Computed values

The carbon–carbon complex (C_N–C_N) in h-boron nitride (at the measured lattice, charge +1, spin 1/2, about C2v symmetry, nucleus: B with 3 N at 1.44 Å, 3.9 Å from the atom with the most spin) was studied in r2SCAN on HSE06 geometries, where its ¹¹B quadrupolar coupling constant CQ equals 3.81 MHz and its atomic spin population (Voronoi partitioning) equals -0.002 electrons.